Calculated properties

Formula & Space group & System & Method & Remark & Result \\
\hline
amorphous Ga2O3 & - & Ga atom (bonded to 5 O at 1.87 to 2.06 Å), defect-free, quenched sample 1 & LAK on r²SCAN geometries & such values missed their lab check; a learned potential made the glass & gallium-71 quadrupolar coupling C_Q -11.3 MHz \\
InGaZnO$_4$ & P2/m & pair made of the H interstitial and a vacant Ga site, with its cations ordered, net spin 1 μB at charge -1 and 0 μB at charge -2 & DD-r²SCAN & one charge is never the lowest (negative U); such barriers missed their lab check, and real ones can be far lower & classical barrier for electron capture at charge state -1 (configuration-coordinate diagram) 0.12 eV; Marcus barrier for electron capture in charge state -1 0.21 eV; hole capture barrier from Marcus theory (initial charge state -2) 0.12 eV \\
bare Co(0001) slab & - & reaction Hf(NMe2)4 → Hf(NMe2)3* + NMe2* (Hf(NMe2)4 = tetrakis(dimethylamido)hafnium) at a full inhibitor layer of aniline (bound by aniline → C6H6N* + ½ H2; 2.0 per nm²), 1.47 nm² cell, gas at 10 Pa & transition-state theory on optB88-vdW//r²SCAN+rVV10 & not checked against measurements; the inhibitors move aside, over an unknown barrier; with estimated vibrations & base-10 logarithm of the unimolecular rate constant from the adsorbed state in s⁻¹ at 250 °C -1.2 \\
a-InZnO (In:Zn = 5:1) & - & O atom (bonded to 4 In at 2.08 to 2.27 Å), defect-free, quenched sample 1 & LAK on r²SCAN geometries & such values missed their lab check; a learned potential made the glass & C_Q (e²qQ/h) of ¹⁷O 2.52 MHz \\